Compound & Space group & System & Method & Result \\
\hline
Rb₂PaMoO₆ & #139 & - & DFT-r2SCAN & in-plane electron effective mass m*_ab 1.9 m_0; c-axis electron effective mass 1.1 m_0 \\
Cu₂SeCl₂ & #15 & - & DFT-r2SCAN & Cu 3d partial density of states at the Fermi level per eV per Cu atom 0.48; Se 4p partial density of states at the Fermi level per eV per Se atom 1.02; Cl 3p partial density of states at the Fermi level per eV per Cl atom 0.23 \\
Ni3PtCu3 & P63/m & - & DFT-r2SCAN & mean atomic volume 11.7 A^3/atom \\
La2Ni4PdSb3 & P-4m2 & - & DFT-r2SCAN & nearest-neighbour Ni–Sb distance 2.49 Å; nearest-neighbour Ni–Pd distance 2.54 Å; nearest-neighbour La–Ni distance 3.33 Å \\
Sc₃RhGa₅ & #38 & - & DFT-r2SCAN & mean Sc Bader volume 11.9 Å³; mean Rh Bader volume 21.1 Å³; mean Ga Bader volume 20.0 Å³ \\
YbHf₂H₇ & #107 & - & DFT-r2SCAN & nearest-neighbour Hf–H distance 1.97 Å; first-neighbor distance r(H–H) 2.10 Å; nearest-neighbour Yb–H distance 2.26 Å \\
antiperovskite Rb₃AuO & #221 & - & r2SCAN+rVV10 & CBM effective mass 0.38 m_0 \\
Cu₃ZnF₈ & #8 & - & r2SCAN+U & maximum spin moment within an atomic sphere 0.81 μ_B \\
K₃Mg₂CdCl₉ & #164 & - & r2SCAN+rVV10 & density-of-states mass of conduction electrons 0.40 m_0; conduction-band effective DOS at 300 K 6.3e+18 per cm³; energy offset of the second conduction band from the first 1.80 eV; effective hole mass 1.9 m_0; hole density-of-states effective mass 7.4 m_0; effective density of states in the valence band at 300 K 5e+20 per cm³ \\
Ba2Cu3AuSb4 & P-4m2 & 121Sb Mössbauer spectrum & DFT-r2SCAN & mean isomer shift δ with respect to InSb -0.03 mm/s \\
ScAg₃Au & #8 & - & DFT-r2SCAN & optical reflectivity R at 450 nm 51 %; optical reflectivity R at 550 nm 55 %; optical reflectivity R at 633 nm 60 %; optical reflectivity R at 650 nm 61 % \\
CrSb(PO₄)₂ & #11 & - & r2SCAN+U & absolute value of eQV_zz/h at the antimony nucleus 358 MHz; highest NQR transition frequency for Sb 106 MHz \\
LiTl₄Pa₃Se₈ & #166 & - & r2SCAN+rVV10 & Tl 6s partial density of states at the Fermi level per eV per Tl atom 0.002; Tl 6p partial density of states at the Fermi level per eV per Tl atom 0.047; Pa 6d partial density of states at the Fermi level per eV per Pa atom 0.42; Pa 5f partial density of states at the Fermi level per eV per Pa atom 1.14; Se 4p partial density of states at the Fermi level per eV per Se atom 0.034 \\
Ba₂NiF₆ & #64 & - & r2SCAN+U & magnetic polarization J 0.15 T \\
Nb₄NiSi & #97 & - & DFT-r2SCAN & absolute value of eQV_zz/h at the nickel nucleus 4.71 MHz; highest NQR transition frequency for Ni 2.35 MHz; main component V_zz of the EFG tensor at Si 2.04 ×10²¹ V/m²; EFG asymmetry (Si) 0.00 \\
Hf₂RhZn & #123 & - & DFT-r2SCAN & L* (CIELAB colour) 77; CIELAB red-green coordinate a* -1; colour coordinate b* 8; chroma in the CIE L*a*b* colour space 8 \\